DFT results

We ran SOGGA on ordered Ta<sub>0.5</sub>Nb<sub>0.5</sub>As<sub>0.25</sub>P<sub>0.75</sub> (space group No. 8) and found that its excess enthalpy over a mechanical mixture of Cm Nb<sub>4</sub>AsP<sub>3</sub> and Cm Ta<sub>4</sub>AsP<sub>3</sub> is -1.042 meV/atom.